First-principles data

[SCAN+rVV10] Nb4Te5S (Cm, monoclinic) (remark: doubtful: it includes the strain energy of another functional's geometry): E_mix (ref. Nb2Te3 and Nb2S3, both C2/m) = 35.09 meV per atom